WC predicts that intermetallic MgLaAg (space group P-62m, no. 189) has a near-Fermi-level density of states (DOS, window half-width ≈ 0.4 eV) of 0.988 states/eV per atom.

r²SCAN-L gives chromium selenide bromide (space group Pmmn, no. 59) (remark: doubtful: it includes the strain energy of another functional's geometry) an enthalpy of formation of -0.90 eV/atom.

r²SCAN+rVV10 gives the intermetallic W2Co3Ni3 (10-10) surface (space group R32, no. 155) (5.8 Å thin film) (remark: doubtful: it includes the strain energy of another functional's geometry) a γ_surf of 2.92 J/m².

HSE predicts that a neutral oxygen vacancy defect (site 3 of 4) in BaThP2O8 (space group C2/c, no. 15) (48-atom supercell) has a mean radial displacement of the defect's first coordination shell (positive outward) of -0.181 Å and a maximum host-atom displacement Δr_max of 0.225 Å.

r²SCAN predicts that gadolinium thallium selenide (GdTlSe2) (space group R-3m, no. 166) has a magnetic moment of 1.75 Bohr magnetons per atom.

PET-OMat-S (machine-learned potential) gives Be4Si4SbNAs6 (space group P1, no. 1) an enthalpy of formation of -0.15 eV/atom.

SevenNet-0 (machine-learned potential) gives BaSr3Ca2Tc2O12 (space group P-4, no. 81) a mean atomic volume of 14.4 Å3/atom.

GGA-PBEsol gives the intermetallic NiIn2 (010) surface (space group Fddd, no. 70) (9.4 Å thin film) an E_vac − EF of 4.19 eV.

HSE predicts that a (010) slab of cesium barium tin sulfide (Cs2BaSn2S4) (space group C2/m, no. 12) (6.2 Å thin film) has an E_vac − E_CBM of 2.19 eV.

DFT-LDA predicts that the Cd5S2Se3 (100) surface (space group C2, no. 5) (9.5 Å thin film) (remark: doubtful: it includes the strain energy of another functional's geometry) has a γ_surf of 0.79 J/m².

r²SCAN predicts that SrMnTeO6 (space group P312, no. 149) has a mean atomic volume of 13.5 Å3/atom.

HSE gives a (001) slab of bismuth aluminum oxide (BiAlO3) (space group Pcca, no. 54) (4.9 Å thin film) a calculated electronic band gap of 3.62 eV.

HSE predicts that the Ag2SiSe3 (010) surface (space group P21/c, no. 14) (6.9 Å thin film) has a γ_surf of 0.22 J/m².

r²SCAN gives InGaSe2 (space group P-1) a shear modulus (VRH average) of 10.84 GPa, an aggregate Young's modulus Y (VRH) of 26.98 GPa, an ω_max(Γ) of the simulation cell of 282.6 cm-1, a Poisson's ratio (Hill) of 0.244, a longitudinal acoustic velocity (polycrystalline average) of 2.502 km/s and a shear sound speed (polycrystalline) of 1.456 km/s.

mBEEF predicts that the (10-10) surface of Ta6Mo (space group R-3) (10.5 Å film) has a near-Fermi-level density of states (DOS, window half-width ≈ 0.2 eV) of 1.155 states/eV per atom.

r²SCAN predicts that a neutral niobium vacancy defect in intermetallic NbPd4 (space group I4/m, no. 87) (40-atom supercell) has a near-Fermi-level density of states (DOS, window half-width ≈ 0.4 eV) of 0.724 states/eV per atom.